{"compound": "Si", "system": "In_Si-v_Si pair, charge 0, spin 1/2, about C2h symmetry, nucleus: Si with 3 Si at 2.35 to 2.38 Å and 1 In at 2.86 Å, with the most spin, mean of 2 alike", "method": "HSE06", "remark": "sensitive to the k-mesh; the isotropic part lacks core polarization", "isotropic ²⁹Si hyperfine coupling a [MHz]": -187, "axial ²⁹Si hyperfine coupling b (A∥ = a + 2b) [MHz]": -23.1}